Simulation summary

| Formula | Space group | System | Theory | Remark | Maximum zone-center phonon frequency (no LO-TO splitting) [1/cm] |
|---|---|---|---|---|---|
| ScAlSi | P-62m | - | DFT-PBEsol | without LO-TO splitting | 357 |
| CoSiN2 | P63/mmc | on the lattice of CoCN2 | MACE-MPA-0 (machine-learned potential) | without LO-TO splitting | 1194 |
| MgAuZn | Imma | - | DFT-PBEsol | without LO-TO splitting | 274 |
| AlSe | R-3m | same cell size and shape as AlTe | r2SCAN+D3(BJ) | without LO-TO splitting | 428 |